formula	case	functional	remark	¹¹⁵In nuclear quadrupole coupling constant (C_Q) [MHz]	electric-field-gradient (EFG) asymmetry η
amorphous InGaZnO4 with a low mass density of 5.53 g cm⁻³	In atom (bonded to 5 O at 2.06 to 2.22 Å), defect-free, quenched sample 4	r2SCAN	such values missed their lab check, which had only other elements; a learned potential made the glass	-242	0.47